Computed values

We ran r²SCAN on a MgB9N(01-12) slab (space group R-3m, no. 166) (terminated by Mg (out of MgN) over N (out of MgN) and B) and found that its Mg surface-atom displacement along the outward normal, referenced to the slab center is -0.42 angstrom.
We ran r²SCAN on a Sc2Te(0 0 1) slab (space group Pnma, no. 62) (terminated by Te (out of ScTe) over Sc (out of ScTe), Sc, Sc, Sc, Te, Sc, Te, 2 Sc, Te, Sc, Te, Sc, Sc, Sc, ScTe, ScTe and Sc) and found that its Te surface-atom displacement along the outward normal, referenced to the slab center is 0.06 angstrom.
We ran r²SCAN+rVV10 on a Sm(NH2SO3)3·H2O(1 0 0) slab (space group P-1, no. 2) (terminated by half a layer of O over O) and found that its O surface-atom displacement along the outward normal, referenced to the slab center is 0.19 angstrom.
We ran r²SCAN on an antifluorite Mg2Si(1 1 1) slab (terminated by Mg over Si) and found that its Mg surface-atom displacement along the outward normal, referenced to the slab center is -0.20 angstrom.
We ran r²SCAN on a ZnPdY(0 0 1) slab (space group Pnma, no. 62) (terminated by Y over Pd) and found that its Y surface-atom displacement along the outward normal, referenced to the slab center is -0.18 angstrom.
We ran r²SCAN on an AlGa7As8(1 0 0) slab (space group F-43m, no. 216) (terminated by half a layer of Ga over 4 As) and found that its Ga surface-atom displacement along the outward normal, referenced to the slab center is -1.17 angstrom.
We ran r²SCAN+rVV10 on a CrPd2O6(0 1 -1) slab (space group P-1, no. 2) (terminated by 3 O over Pd2Cr) and found that its O surface-atom displacement along the outward normal, referenced to the slab center is 0.01 angstrom.
When the (100) surface of Bi4Ge3O12 (space group I-43d) (ending in half a plane of Bi over O (out of GeO4), half a plane of O, half a plane of Ge, 2 O, half a plane of O, 2 Bi, GeO3 (out of GeO4), half a plane of Bi and 2 O) is calculated with r²SCAN, the Bi surface-atom displacement along the outward normal, referenced to the slab center is -0.31 angstrom.
We ran r²SCAN+U on a Fe2CaO4(0 0 1) slab (space group Pnma, no. 62) (terminated by O over O and Ca) and found that its O surface-atom displacement along the outward normal, referenced to the slab center is -0.10 angstrom.
When a L12-ordered Pt3Ni(1 1 0) slab (terminated by half a layer of NiPt over 2 Pt) is calculated with r²SCAN, the Ni surface-atom displacement along the outward normal, referenced to the slab center is -0.28 angstrom and the Pt surface-atom displacement along the outward normal, referenced to the slab center is -0.21 angstrom.
We ran r²SCAN on the (10-11) surface of GdCuO2 (space group P63/mmc) (ending in half a plane of Gd over O) and found that its Gd surface-atom displacement along the outward normal, referenced to the slab center is -0.25 angstrom.
We ran r²SCAN on the (10-1) surface of SnRuTe (space group P21/c) (ending in Sn over Te) and found that its Sn surface-atom displacement along the outward normal, referenced to the slab center is -0.25 angstrom.
When a rhombohedral FeLaO3(10-14) slab (terminated by O over LaFeO) is calculated with r²SCAN+U, the O surface-atom displacement along the outward normal, referenced to the slab center is -0.25 angstrom.
We ran r²SCAN on a UTeS(0 0 1) slab (space group Pnma, no. 62) (terminated by Te over U) and found that its Te surface-atom displacement along the outward normal, referenced to the slab center is -0.25 angstrom.
We ran r²SCAN+U on an orthorhombic FeTmO3(1 2 1) slab (terminated by O over 2 O, O and O) and found that its O surface-atom displacement along the outward normal, referenced to the slab center is -0.08 angstrom.
We ran r²SCAN on a GaPd5As(0 0 1) slab (space group P4/mmm, no. 123) (terminated by half a layer of As over 2 Pd) and found that its As surface-atom displacement along the outward normal, referenced to the slab center is -0.27 angstrom.
When a Bi2O6S(0 0 1) slab (space group C2/c, no. 15) (terminated by Bi over O) is calculated with r²SCAN, the Bi surface-atom displacement along the outward normal, referenced to the slab center is -0.27 angstrom.
When a V2CrKO7(2 1 0) slab (space group P2/c, no. 13) (terminated by O over O and O) is calculated with r²SCAN+U, the O surface-atom displacement along the outward normal, referenced to the slab center is 0.07 angstrom.
We ran r²SCAN on the (010) surface of BaFeN2 (space group Cmce) (ending in Ba over 2 N) (remark: The ionisation energy lies outside the usual range, so it may be wrong) and found that its Ba surface-atom displacement along the outward normal, referenced to the slab center is -0.10 angstrom.
We ran r²SCAN+rVV10 on an alpha-Bi2Pt(1 0 0) slab (terminated by Bi over Bi and 2 Pt) and found that its Bi surface-atom displacement along the outward normal, referenced to the slab center is -0.05 angstrom.
When a PtCaF6(11-20) slab (space group P-31c, no. 163) (terminated by F over 2 F) is calculated with r²SCAN, the F surface-atom displacement along the outward normal, referenced to the slab center is -0.78 angstrom.
When a 2H-GaAs(10-10) slab (terminated by GaAs over GaAs) is calculated with r²SCAN, the Ga surface-atom displacement along the outward normal, referenced to the slab center is -0.51 angstrom and the As surface-atom displacement along the outward normal, referenced to the slab center is 0.24 angstrom.
We ran r²SCAN on the (101) surface of Nb8Ru (space group I4/mmm) (ending in 3 Nb over Nb2Ru) and found that its Nb surface-atom displacement along the outward normal, referenced to the slab center is -0.19 angstrom.
When an antiperovskite CdNi3N(1 1 0) slab (terminated by half a layer of Ni over NiCdN) is calculated with r²SCAN, the Ni surface-atom displacement along the outward normal, referenced to the slab center is -0.25 angstrom.
When a GaIn3Rh4(0 0 1) slab (space group P4/mmm, no. 123) (terminated by half a layer of In over Rh and In) is calculated with r²SCAN, the In surface-atom displacement along the outward normal, referenced to the slab center is -0.33 angstrom.
We ran r²SCAN+rVV10 on an AlLaBa2Te5(0 1 0) slab (space group Cmc2_1, no. 36) (terminated by Te over Te) and found that its Te surface-atom displacement along the outward normal, referenced to the slab center is -0.04 angstrom.
We ran r²SCAN on the (10-14) surface of AgInSe2 (space group R-3m) (ending in AgInSe2 over AgInSe2) and found that its In surface-atom displacement along the outward normal, referenced to the slab center is -0.16 angstrom and its Ag surface-atom displacement along the outward normal, referenced to the slab center is -0.06 angstrom.
When the (11-24) surface of NiAs-type BaO (space group P63/mmc) (ending in BaO over BaO) is calculated with r²SCAN, the Ba surface-atom displacement along the outward normal, referenced to the slab center is -0.06 angstrom and the O surface-atom displacement along the outward normal, referenced to the slab center is -0.26 angstrom.
We ran r²SCAN on a gamma2-Zn13Co(0 0 1) slab (terminated by half a layer of Zn over Zn and 2 Zn) and found that its Zn surface-atom displacement along the outward normal, referenced to the slab center is -0.10 angstrom.
We ran r²SCAN+rVV10 on a Bi3AsS6(1 3 0) slab (space group Cmc2_1, no. 36) (terminated by 2 S over Bi) and found that its S surface-atom displacement along the outward normal, referenced to the slab center is -0.41 angstrom.
When an AlRu6Si5(0 0 1) slab (space group Immm, no. 71) (terminated by Ru2Si2 over Ru2AlSi) is calculated with r²SCAN, the Si surface-atom displacement along the outward normal, referenced to the slab center is 0.00 angstrom and the Ru surface-atom displacement along the outward normal, referenced to the slab center is -0.06 angstrom.
When a Nb3AgO8(0 1 1) slab (space group Ibam, no. 72) (terminated by O over O and 2 O) is calculated with r²SCAN, the O surface-atom displacement along the outward normal, referenced to the slab center is 0.04 angstrom.